{"compound": "MgCd3S2Se2", "space_group": "R3m, no. 160", "method": "hybrid DFT (HSE06)", "volume [Å³/atom]": 21}
{"compound": "Ta5AlC2", "space_group": "P-6m2, no. 187", "method": "DFT (PBEsol)", "volume [Å³/atom]": 14}
{"compound": "In2Ga5As5Sb2", "space_group": "R3m, no. 160", "method": "optPBE-vdW", "volume [Å³/atom]": 28}
{"compound": "Co5Al", "space_group": "P4/mmm, no. 123", "method": "EAM (force field)", "remark": "doubtful: it relaxed to a cell whose proportions differ from the given one's by over 8%", "volume [Å³/atom]": 12}